Calculated properties

## CsRbK2O4 [C2]
SCAN results
electron effective mass: 0.96 m_0